DFT results

| crystal | space group | case | theory | electron affinity [eV] |
|---|---|---|---|---|
| (100) CoCr₂Se₄ surface | C2/m, no. 12 | Cr-terminated, with Se beneath, from the bulk band edges | r2SCAN | 5.96 |
| Cu2CdGeSe3S | Cm | (001) surface, ending in half a plane of Cu over SeS, from the bulk band edges | HSE06 | 4.43 |
| (011̄2) KIn₃Cr₂O₈(OH)₆ surface | R3̄m, no. 166 | terminated by 2 O, with 2 H, KIn, 2 H, 2 O, O, 2 O, O and CrH beneath, from the bulk band edges | HSE06 | 4.49 |
| (011̄2) BiCuF₆ surface | R3̄, no. 148 | F-terminated, with 2 F beneath, from the bulk band edges | r2SCAN | 7.38 |